Computed values

C15b Laves phase MgCu4Sn (1 1 1) / RPBE (remark: on the Cu side of (111), nearest to Cu) / dissociative adsorption barrier of gas-phase CO2 (RPBE): 1.13 eV / transition-state energy E_TS for dissociative adsorption of CO2 with the RPBE functional: 1.07 eV / RPBE energy of CO2 fragments coadsorbed on neighboring sites: 0.91 eV
SmRh2Ge2 (samarium rhodium germanide) in I4/mmm, no. 139, (1 1 2) face / RPBE (remark: on (112), nearest to Ge and Rh) / dissociative adsorption barrier of gas-phase CO2 (RPBE): 0.46 eV / RPBE energy barrier for CO2 dissociation from the molecularly adsorbed state: 1.12 eV / transition-state energy E_TS for dissociative adsorption of CO2 with the RPBE functional: 0.46 eV / RPBE energy of CO2 fragments coadsorbed on neighboring sites: -0.52 eV
Na2Pd2In intermetallic in P-3m1, no. 164, (0001) face / RPBE (remark: on (0001), C next to Na and Pd, O to In and Na) / dissociative adsorption barrier of gas-phase CO2 (RPBE): 0.84 eV / RPBE energy barrier for CO2 dissociation from the molecularly adsorbed state: 1.62 eV / transition-state energy E_TS for dissociative adsorption of CO2 with the RPBE functional: 0.84 eV / RPBE energy of CO2 fragments coadsorbed on neighboring sites: 0.46 eV
pentavanadium octasulfide (V5S8) in C2/m, no. 12, (1 1 -1) face / RPBE (remark: on (11−1), next to V) / dissociative adsorption barrier of gas-phase CO2 (RPBE): 2.01 eV / RPBE energy of CO2 fragments coadsorbed on neighboring sites: 0.66 eV / transition-state energy E_TS for dissociative adsorption of CO2 with the RPBE functional: 2.01 eV
Zn2Ti3Nb2N4 (zinc titanium niobium nitride) in R-3m, no. 166, (0001) face / RPBE (remark: on (0001), next to Zn) / dissociative adsorption barrier of gas-phase CO2 (RPBE): 1 eV / transition-state energy E_TS for dissociative adsorption of CO2 with the RPBE functional: 1.00 eV
Pd4PtIn2Al intermetallic in Pbam, no. 55, (2 0 1) face / RPBE (remark: on (201), C next to Pd, O to Al and Pd) / dissociative adsorption barrier of gas-phase CO2 (RPBE): 1.12 eV / transition-state energy E_TS for dissociative adsorption of CO2 with the RPBE functional: 1.12 eV
Ni2GeSb (1 1 1) in Pmmn, no. 59 / RPBE (remark: on (111), C next to Ni, O to Ge and Ni) / dissociative adsorption barrier of gas-phase CO2 (RPBE): 1.44 eV / transition-state energy E_TS for dissociative adsorption of CO2 with the RPBE functional: 1.44 eV / RPBE energy of CO2 fragments coadsorbed on neighboring sites: 0.97 eV
Mn2Pd5In intermetallic in Pbam, no. 55, (0 4 1) face / RPBE (remark: on (041), nearest to Mn and Pd) / dissociative adsorption barrier of gas-phase CO2 (RPBE): 1.27 eV / RPBE energy of CO2 fragments coadsorbed on neighboring sites: 0.01 eV / transition-state energy E_TS for dissociative adsorption of CO2 with the RPBE functional: 1.27 eV
TiPt5Si (titanium platinum silicide) in Cmcm, no. 63, (1 3 0) face / RPBE (remark: on (130), nearest to Pt and Ti) / dissociative adsorption barrier of gas-phase CO2 (RPBE): 0.12 eV
RuN2 in Pnnm, (101) surface / RPBE (remark: on (101), next to Ru) / dissociative adsorption barrier of gas-phase CO2 (RPBE): 1.87 eV / RPBE energy of CO2 fragments coadsorbed on neighboring sites: 0.98 eV / transition-state energy E_TS for dissociative adsorption of CO2 with the RPBE functional: 1.87 eV
Fe4Ni15Ge in Cm, (001) surface / RPBE (remark: on the first side of (001), C next to Ni, O to Fe and Ni) / dissociative adsorption barrier of gas-phase CO2 (RPBE): 0.69 eV
Mg2Cu3Ga in R-3m, (10-11) surface / RPBE (remark: on the Mg side of (10−11), nearest to Cu and Mg) / dissociative adsorption barrier of gas-phase CO2 (RPBE): 0.13 eV / RPBE energy barrier for CO2 dissociation from the molecularly adsorbed state: 0.86 eV / transition-state energy E_TS for dissociative adsorption of CO2 with the RPBE functional: 0.13 eV / RPBE energy of CO2 fragments coadsorbed on neighboring sites: -0.23 eV
Ba2Cu3Ag14 in R-3m, (10-11) surface / RPBE (remark: on (10−11), C next to Cu, O to Ag and Ba) / dissociative adsorption barrier of gas-phase CO2 (RPBE): 0.85 eV / RPBE energy barrier for CO2 dissociation from the molecularly adsorbed state: 1.07 eV / transition-state energy E_TS for dissociative adsorption of CO2 with the RPBE functional: 0.85 eV / RPBE energy of CO2 fragments coadsorbed on neighboring sites: 0.77 eV
Ba2Pd3Ag8Cd6 intermetallic in R-3m, no. 166, (10-11) face / RPBE (remark: on (10−11), C next to Pd, O to Ba and Cd) / dissociative adsorption barrier of gas-phase CO2 (RPBE): 0.81 eV / RPBE energy barrier for CO2 dissociation from the molecularly adsorbed state: 1.16 eV / transition-state energy E_TS for dissociative adsorption of CO2 with the RPBE functional: 0.81 eV
Ba2Pd3PtTl2In2 in Pm, (11-2) surface / RPBE (remark: on the second side of (11−2), C next to Pt, O to Ba and In) / dissociative adsorption barrier of gas-phase CO2 (RPBE): 0.71 eV / RPBE energy barrier for CO2 dissociation from the molecularly adsorbed state: 1.10 eV / transition-state energy E_TS for dissociative adsorption of CO2 with the RPBE functional: 0.71 eV
Nb2Se3 in P21/m, (10-1) surface / RPBE (remark: on (10−1), next to Nb) / dissociative adsorption barrier of gas-phase CO2 (RPBE): 1.91 eV / transition-state energy E_TS for dissociative adsorption of CO2 with the RPBE functional: 1.91 eV
YbNiRhAs2 (ytterbium nickel rhodium arsenide) in P4/nmm, no. 129, (1 1 2) face / RPBE (remark: on (112), nearest to Ni and Rh) / dissociative adsorption barrier of gas-phase CO2 (RPBE): 0.71 eV / RPBE energy barrier for CO2 dissociation from the molecularly adsorbed state: 1.14 eV / transition-state energy E_TS for dissociative adsorption of CO2 with the RPBE functional: 0.71 eV / RPBE energy of CO2 fragments coadsorbed on neighboring sites: 0.16 eV
chalcopyrite MgGeSb2 (1 1 0) / RPBE (remark: on (110), nearest to Mg) / dissociative adsorption barrier of gas-phase CO2 (RPBE): 1.29 eV